First-principles data

Within r2SCAN+rVV10//rev-vdW-DF2, the fragmentation of adsorbed SiH2I2 into adsorbed SiH2I and one iodine adatom on the Si-terminated (111) face of C54 TiSi2 precovered with chlorine at an areal density of 10.3 atoms/nm² (1.36 nm² cell) (remark: the same calculation in rev-vdW-DF2 missed its lab check on clean surfaces' barriers; the surface itself rearranges; the layer rearranges into a higher form than its reference, and a lower one may exist; an adsorbed state may be short-lived; the layer rearranges into a lower form than its reference; the layer has a lower arrangement that the search missed; the barrier may be too high, as the path starts above the reactants' lowest state; counts from the reactant's rearranged layer; the top may be too high, as its layer is in a higher form than the reactant's; may include a further rebuilding of the surface; no saddle was found on the path) is found to have a proposed-path E_max relative to infinitely separated product adsorbates of 2.40 eV.
Within rev-vdW-DF2, the surface reaction O3_ads → O2_ads + O_ads on Ru(0001) with 2.0 × 10¹⁴ cm⁻² of preadsorbed CH2CHCHCH2 (1.02 nm² cell) (remark: this method missed its lab check on clean surfaces' barriers; an adsorbed state may be short-lived; no saddle, as the path falls straight to the products; a reactant or product has no intact minimum; further bonds break past the saddle) is found to have a proposed-path E_max relative to infinitely separated product adsorbates of 2.91 eV.